Calculated properties

compound	space group	functional	result	measured
ordered Mg0.5Zn0.5Te	Pmn21, no. 31	r2SCAN+rVV10	volume 30.7 Å³/atom	-
SrCu2O2	I41/amd, no. 141	DD-r2SCANH with spin-orbit coupling	calculated band gap 3.53 eV	band gap = 3.3 eV (tetragonal, direct)
Ti2SiN	P63/mmc, no. 194	DFT-PBEsol	shear modulus 121 GPa; Young's modulus 301 GPa	-
Hf7OsO16	Fm-3m, no. 225	DFT-r2SCAN	net magnetic moment 0.00 μB/atom	-